Simulation summary

At the r2SCAN+rVV10 level, the (100) surface of RuC2 [Pmmn] (3.8 Å film) (remark: doubtful: it includes the strain energy of another functional's geometry) shows a surface energy γ of 3.6 J m⁻².